Q: What does r2SCAN+rVV10 give for SrIn2Cl4 [I-42d]?
A: The ΔEf is -1.77 eV per atom.

Task: estimate the DFT-r2SCAN result for LaRh3Si2 [P6/mmm].
Answer: ΔEf -1.07 eV per atom

Q: What does DFT-r2SCAN give for BaZnPF [P4/nmm, tetragonal]?
A: The ΔEf is -2.11 eV per atom.

Q: What does DFT-r2SCAN give for K2ScTcO6 [Fm-3m, cubic]?
A: The ΔEf is -2.25 eV per atom.

Task: estimate the r2SCAN+rVV10 result for ScIrSn [Pnma].
Answer: ΔEf -0.79 eV per atom

Task: estimate the DFT-HSE06 result for CuZnTeI [P3m1, trigonal].
Answer: ΔEf -0.48 eV per atom

Q: What does DFT-PBEsol give for Li2AuTe [Fm-3m, cubic]?
A: The ΔEf is -0.58 eV per atom.

Task: estimate the r2SCAN+rVV10 result for ordered CsBr2.25Cl0.75 [Pmn21, orthorhombic].
Answer: ΔEf -1.20 eV per atom

Q: What does DFT-PBEsol give for LaTcPO [P4/nmm, tetragonal]?
A: The ΔEf is -1.97 eV per atom.

Task: estimate the DFT-PBE result for Ti4ReGa3 [I4/mcm, tetragonal].
Answer: ΔEf -0.41 eV per atom

Q: What does DFT-r2SCAN give for Na2Sr2U3O12 [R-3m]?
A: The ΔEf is -3.17 eV per atom.

Task: estimate the DFT-HSE06 result for LiBaInAs2 [I-4m2, tetragonal].
Answer: ΔEf -0.91 eV per atom